Computed values

Mg on Ga's site next to a vacancy of Ga in wurtzite GaN in P63mc (charge -1, spin 3/2, about C1 symmetry, nucleus: N with 2 Ga at 1.89 Å and 1 Mg at 2.01 Å, with the most spin) was studied in r²SCAN on HSE06 geometries (remark: in a test radical the isotropic part was over 25% off the all-electron value), where its ¹⁴N isotropic hyperfine coupling constant equals 19.1 MHz and its ¹⁴N dipolar HFCC A_dip (A∥ = A_iso + 2A_dip) equals 12.3 MHz.